formula	space group	method	cell volume per atom [Å³ per atom]
Sc3AsN	#63	r2SCAN	16.4